DFT results

Compound	Case	Method	Remark	Result
amorphous In-Zn oxide (In:Zn = 2:1)	Zn atom (bonded to 4 O; 2.02 Å from the defect) at an O vacancy (charge +2; the missing O was bonded to 1 In and 3 Zn; nearest metals Zn at 1.8 Å, Zn at 2.0 Å, In at 2.7 Å, Zn at 2.7 Å and In at 3.3 Å)	r2SCAN	such values missed their lab check; a learned potential made the glass	nuclear quadrupole coupling constant C_Q of ⁶⁷Zn 26.8 MHz; electric field gradient asymmetry parameter 0.37
amorphous InZnO_x (In/Zn = 1/5)	Zn atom (bonded to 4 O; 2.79 Å from the defect) at interstitial H (charge -1; as H on metal; nearest metals In at 1.8 Å, Zn at 1.8 Å, Zn at 2.8 Å, Zn at 2.9 Å and Zn at 3.0 Å)	HSE06 on r²SCAN geometries	such values missed their lab check; a learned potential made the glass; usually not the lowest form at this charge	nuclear quadrupole coupling constant C_Q of ⁶⁷Zn 22.1 MHz
amorphous indium gallium zinc oxide with an atomic ratio of In:Ga:Zn = 1:3:2	Zn atom (bonded to 4 O; to 3 O without the defect; 3.50 Å from the defect) at an O vacancy with one H 2.2 Å away (charge -1; as H on metal; the missing O was bonded to 3 Ga; the metals nearest to the vacant site are Ga at 1.6 Å, Ga at 1.6 Å, Ga at 2.5 Å, Ga at 3.2 Å and Ga at 3.3 Å)	HSE06 on r²SCAN geometries	such values missed their lab check; a learned potential made the glass; metals trap two of the electrons, and in HSE06 such forms are almost never as stable as charge +1	nuclear quadrupole coupling constant C_Q of ⁶⁷Zn 28.6 MHz
amorphous In-Zn oxide (In:Zn = 1:2)	Zn atom (bonded to 4 O; 3.98 Å from the defect) at an O vacancy holding two H (charge +2; as one H on metal and a hydroxyl; the missing O was bonded to 2 In and 1 Zn; nearest metals Zn at 1.9 Å, In at 2.0 Å, In at 2.0 Å, In at 3.2 Å and Zn at 3.9 Å)	LAK on r²SCAN geometries	such values missed their lab check; a learned potential made the glass	nuclear quadrupole coupling constant C_Q of ⁶⁷Zn -17.9 MHz
amorphous GaZnO_x (Ga/Zn = 2/1)	Zn atom (bonded to 3 O; to 4 O without the defect; 2.09 Å from the defect) at an O vacancy with one H 3.4 Å away (charge +1; as H on metal; the missing O was bonded to 2 Ga and 1 Zn; the metals nearest to the vacant site are Ga at 1.7 Å, Ga at 2.0 Å, Zn at 2.1 Å, Ga at 3.3 Å and Zn at 3.4 Å)	r2SCAN	such values missed their lab check; a learned potential made the glass	nuclear quadrupole coupling constant C_Q of ⁶⁷Zn 52.5 MHz; electric field gradient asymmetry parameter 0.48
amorphous Ga-Zn oxide (Ga:Zn = 1:1)	Zn atom (bonded to 4 O; 3.02 Å from the defect) at interstitial H (charge -1; as H on metal; nearest metals Zn at 1.6 Å, Ga at 2.1 Å, Ga at 2.4 Å, Zn at 3.0 Å and Zn at 3.1 Å)	LAK on r²SCAN geometries	such values missed their lab check; a learned potential made the glass; usually not the lowest form at this charge	nuclear quadrupole coupling constant C_Q of ⁶⁷Zn 25.5 MHz
amorphous GaZnO_x (Ga/Zn = 1/5)	Zn atom (bonded to 5 O; 3.23 Å from the defect) at interstitial H (charge -1; as a hydroxyl; nearest metals Zn at 2.3 Å, Zn at 2.4 Å, Zn at 2.6 Å, Ga at 2.6 Å and Zn at 2.6 Å)	r2SCAN	such values missed their lab check; a learned potential made the glass; metals trap two of the electrons, and in HSE06 such forms are almost never as stable as charge +1; includes a lasting rearrangement of the glass	nuclear quadrupole coupling constant C_Q of ⁶⁷Zn -9.9 MHz; electric field gradient asymmetry parameter 0.78
amorphous indium gallium zinc oxide with an atomic ratio of In:Ga:Zn = 2:1:2	Zn atom (bonded to 4 O; 3.61 Å from the defect) at interstitial H (charge -1; as H on metal; nearest metals Ga at 1.6 Å, Ga at 1.9 Å, Zn at 3.1 Å, In at 3.1 Å and Ga at 3.4 Å)	r2SCAN	such values missed their lab check; a learned potential made the glass; usually not the lowest form at this charge; includes a lasting rearrangement of the glass	nuclear quadrupole coupling constant C_Q of ⁶⁷Zn 16.9 MHz; electric field gradient asymmetry parameter 0.55